{"formula": "Y3Co2Se2", "sg": "#166", "xc": "LDA", "D_calc [g/cm³]": 6.50, "electronic density of states at the Fermi level N(EF) [per eV per atom]": 0.64}